Simulation summary

r2SCAN+rVV10//rev-vdW-DF2 gives the reaction Mo(C6H6)2* + O* → Mo(cyclo[CCHCHCHCHCH])(C6H6)* + OH* on Mo(321) (remark: the same calculation in rev-vdW-DF2 missed its lab check; an adsorbate's ring lies on the surface, and has nearly left its metal; the barrier may be far too high, as the path may not begin at the reactant's lowest pose) an activation energy relative to the separately adsorbed reactants of 1.55 eV.